{"formula": "TiSiC2", "sg": "R3m", "case": "+2.4% [0001] uniaxial strain", "xc": "DFT (PBEsol)", "mean transverse normal strain [%]": -0.490}